DFT results

| Crystal | Case | Functional | Remark | Arrhenius E_des for intact molecular desorption at 250 °C [eV] | log10 of the first-order rate constant for molecular desorption in s⁻¹ at 150 °C | log10 of the first-order rate constant for molecular desorption in s⁻¹ at 250 °C | log10 of the first-order rate constant for molecular desorption in s⁻¹ at 350 °C |
|---|---|---|---|---|---|---|---|
| non-crystalline SiO2 with 4.1 surface OH groups per square nanometer | tricarbonyl(1,3-cyclohexadiene)ruthenium adsorbed on a full inhibitor layer of trimethoxy(propyl)silane (bound by Si(nPr)(OMe)3 + H* → SiC5H13O2* + CH4O; 2.8 per nm²), less one molecule per cell,, cell footprint 1.45 nm² | transition-state theory on optB88-vdW//r2SCAN+rVV10 | not checked against measurements; one patch of a glass that a learned potential made; the slab has a lower form; with estimated vibrations | 0.86 | 7.8 | 9.7 | 11.1 |